{"compound": "AgAu₃Sr₄", "space_group": "No. 25", "method": "r2SCAN", "interband ε2 (0.5 eV)": 18, "interband ε2 (0.75 eV)": 35, "interband ε2 (1 eV)": 28, "interband ε2 (1.25 eV)": 17, "interband ε2 (1.5 eV)": 12, "interband ε2 (2 eV)": 7.1}
{"compound": "BiInLa₆", "space_group": "No. 123", "method": "r2SCAN", "interband ε2 (0.5 eV)": 67, "interband ε2 (0.75 eV)": 50, "interband ε2 (1 eV)": 51, "interband ε2 (1.25 eV)": 43, "interband ε2 (1.5 eV)": 28, "interband ε2 (2 eV)": 17}
{"compound": "Ir₆TiZn₅", "space_group": "No. 65", "method": "r2SCAN", "interband ε2 (3 eV)": 19, "interband ε2 (5 eV)": 7.1}
{"compound": "O₉Re₂Sr₃", "space_group": "No. 166", "method": "r2SCAN", "interband ε2 (3 eV)": 0.24, "interband ε2 (5 eV)": 4.0}